Calculated properties

At the WC level, a sheet of ordered MoTe0.25Se0.5S1.25 (remark: doubtful: it includes the strain energy of another functional's geometry) shows an E_mix (reference: Mo2SeS3 and Mo2Te3Se sheets of the same type) of -3.597 meV/atom.